Simulation summary

AlSeCl (#14); r2SCAN+rVV10; formation energy: -1.35 eV/atom
CaMgScF7 (#74); DFT-r2SCAN; formation energy: -4.04 eV/atom
SrAs2O6 (#162); DFT-PBE; formation energy: -1.75 eV/atom
Pd5InP (#123); DFT-r2SCAN; formation energy: -0.60 eV/atom
CaZrF6 (#148); r2SCAN+rVV10; formation energy: -4.12 eV/atom
Hf3Ta2Si3B (P63/mcm); DFT-r2SCAN; formation energy: -0.84 eV/atom
LaPtGe (#109); DFT-PBE; formation energy: -1.09 eV/atom
CuZr3S6 (#148); DFT-r2SCAN; formation energy: -1.57 eV/atom